Simulation summary

transition-state theory on r2SCAN+rVV10 gives the reaction Cl* + H* → HCl(g) (recombinative desorption) with one atom from each of two neighbouring top atoms that aren't dimerised (SiH-Cl and SiH-H) on otherwise H-covered Si(001)-2×1 under −1.5% in-plane strain (in-plane supercell area 2.29 nm²) (remark: this method missed its lab check on barriers; a lower path may exist) a log10 of the rate constant of crossing the barrier in s⁻¹ (400 °C) of -2.2, a log10 of the rate constant of crossing the barrier in s⁻¹ (600 °C) of 1.3, a log10 of the rate constant of crossing the barrier in s⁻¹ (800 °C) of 3.5 and a log10 of the rate constant of crossing the barrier in s⁻¹ (1000 °C) of 5.0.

transition-state theory on ωB97M-V//r2SCAN+rVV10 predicts that the etch step (*O)2SiF2 + HCl(g) + H2O(g) → (*O)SiClF2 + *OH + H2O(g) (HCl breaking the Si-O back bond, with H2O as the proton's relay; once the site has reacted with 1 HF) on amorphous SiO₂ surface bearing 4.1 OH per square nanometre (site with one Si atom initially bonded to two F (1.57, 1.58 Å) and two O (1.59, 1.61 Å), 1.45 nm² surface cell) (remark: r2SCAN+rVV10 missed its lab check on barriers; one patch of a glass that a learned potential made; one site of one small amorphous model; the products lie above the transition state; the surface is metastable, as it has a lower form) has a log10 of the rate constant of crossing the barrier in s⁻¹ (from the adsorbed state, 25 °C) of -4.7, a log10 of the rate constant of crossing the barrier in s⁻¹ (from the adsorbed state, 250 °C) of 2.2 and a log10 of the rate constant of crossing the barrier in s⁻¹ (from the adsorbed state, 600 °C) of 5.8.